CdI2-type titanium(IV) telluride, uniaxial [1-100] strain of +1.5% / LDA / wavenumber of the lowest-lying optical phonon at the Brillouin zone centre (negative if imaginary) 103.2 1/cm
PdAlO$_{2}$ (space group R-3m, no. 166) / PBEsol / formation energy per atom -2.1 eV/atom
Y$_{3}$AuZn$_{2}$ (space group P-3m1, no. 164) / PBEsol / lattice parameter a 4.991 Å / c-axis lattice parameter 6.120 Å / density 7.477 g/cm³ / nearest-neighbor distance averaged over all atoms 2.999 Å / mean bond length at the Y site for 8-fold coordination 3.058 Å
ZrSnO$_{4}$ (space group I-4m2, no. 119) / PBEsol / cell volume per atom 14 Å3/atom
Ba$_{2}$AuCu (space group Amm2, no. 38) / PET-MAD-S 1.6 (machine-learned potential) (remark: without LO-TO splitting) / top zone-centre optical mode 109 1/cm
SrCa2Ga4 (space group Immm), +1.2% biaxial strain in the (001) plane / r²SCAN / N(E) within ~0.2 eV of E$_{F}$ 0.549 states/eV per atom / total energy per atom referenced to zero strain 2.308 meV per atom / average in-plane stress (tensile positive) 0.989 GPa
Ru$_{2}$Al$_{3}$ (space group I4/mmm, no. 139), under +3.38% shear between [100] and [001] / PET-MAD-S 1.6 (machine-learned potential) / wavenumber of the lowest-lying optical phonon at the Brillouin zone centre (negative if imaginary) 145.7 1/cm
BeSe (space group P42/mnm), -2% uniaxial strain along [001] / PBEsol / wavenumber of the lowest-lying optical phonon at the Brillouin zone centre (negative if imaginary) 37.67 1/cm / κ$_{l}$,avg (300 K) 40.16 W/(m K) / phonon thermal conductivity κ$_{ph}$ in the plane normal to c at 300 K 32.84 W/(m K) / κ$_{L}$,c(300 K) 54.81 W/(m K) / Tr(κ$_{L}$)/3 at 300 K with zero isotopic mass variance 52.15 W/(m K)
Hf$_{2}$TaWC$_{4}$ (space group I4/mmm, no. 139) / r²SCAN / cell volume per atom 11 Å3/atom
Mo$_{3}$Cu (space group Pm-3n, no. 223) / PBEsol / compression modulus 257 GPa
ZrTi3S8 (space group R-3m) / GFN1-xTB (tight binding) (remark: without LO-TO splitting) / top zone-centre optical mode 343 1/cm
KRbLiVTe$_{4}$ (space group I-4, no. 82) / r²SCAN+SOC / computed min. direct gap 0.751 eV
BaSrMgTe3 (space group Cmcm) / r²SCAN / computed min. direct gap 2.165 eV
Ag$_{2}$TaNb$_{5}$O$_{16}$ (space group P1, no. 1) / PBEsol / compression modulus 129 GPa
Al$_{6}$As$_{5}$Sb (space group P-4m2, no. 115), at 3 GPa / r²SCAN+rVV10 / computed min. direct gap 1.282 eV
CsKGe$_{2}$F$_{6}$ (space group Pm, no. 6) / r²SCAN / wavenumber of the lowest-lying optical phonon at the Brillouin zone centre (negative if imaginary) 41.12 1/cm